Simulation summary

According to DFT (r2SCAN), a substitutional Hf atom in Al [No. 225] has an atomic magnetic moment of hafnium of 0 μ_B, a V_rel of 7.4 Å3 and a minimum Hf-Al distance of 2.85 Å.